Calculated properties

Q: What does MACE-MPA-0 (machine-learned potential) give for Ni3Mo [P63/mmc, #194]?
A: The formation enthalpy is -0.05 eV atom⁻¹.

Q: What does DFT-LDA give for GeIn4STe6 [P-3m1, #164] (remark: doubtful: it includes the strain energy of another functional's geometry)?
A: The formation enthalpy is -0.22 eV atom⁻¹.

Q: What does AM05 give for Au2La3 [I4/mmm, #139] (remark: doubtful: it includes the strain energy of another functional's geometry)?
A: The formation enthalpy is -0.56 eV atom⁻¹.

Task: estimate the r2SCAN meta-GGA result for PbAgNi2 [P4/mmm, #123].
Answer: formation enthalpy 0.26 eV atom⁻¹

Task: estimate the BEEF-vdW result for Ni7Al [P2/m, #10].
Answer: formation enthalpy -0.16 eV atom⁻¹

Task: estimate the r2SCAN meta-GGA result for GaNiAuSc [P63mc, #186].
Answer: formation enthalpy -0.66 eV atom⁻¹

Task: estimate the DFT-LDA result for FeB-type HfSi [Pnma] (remark: doubtful: it includes the strain energy of another functional's geometry).
Answer: formation enthalpy -0.90 eV atom⁻¹
In the lab, it shows a formation enthalpy of -142 kJ/mol (298 K).

Task: estimate the r2SCAN+rVV10 result for C3S8 [P-1, #2].
Answer: formation enthalpy 0.12 eV atom⁻¹

Q: What does GGA-PBEsol give for Sn4CoNi [I422, #97]?
A: The formation enthalpy is -0.18 eV atom⁻¹.

Q: What does MACE-MPA-0+D3(BJ) (machine-learned potential) give for Ba2BiSb3S8 [Cm]?
A: The formation enthalpy is -0.91 eV atom⁻¹.

Task: estimate the r2SCAN+D3(BJ) result for Mo3TaSe7Te [P3m1, #156].
Answer: formation enthalpy -0.74 eV atom⁻¹

Task: estimate the BLYP result for Al6CuPtIr [P4mm, #99] (remark: doubtful: it includes the strain energy of another functional's geometry).
Answer: formation enthalpy -0.56 eV atom⁻¹

Task: estimate the r2SCAN meta-GGA result for Ir2CrMn [P2/m, #10] (remark: doubtful: it includes the strain energy of another functional's geometry).
Answer: formation enthalpy -0.04 eV atom⁻¹

Q: What does r2SCAN meta-GGA give for YSbS [P4/nmm, #129]?
A: The formation enthalpy is -1.62 eV atom⁻¹.

Task: estimate the rVV10 result for C4H9NO4S [Pc].
Answer: formation enthalpy -0.65 eV atom⁻¹

Task: estimate the HSE06 hybrid DFT result for SnBa5 [P4/mmm, #123] (remark: doubtful: it includes the strain energy of another functional's geometry).
Answer: formation enthalpy -0.23 eV atom⁻¹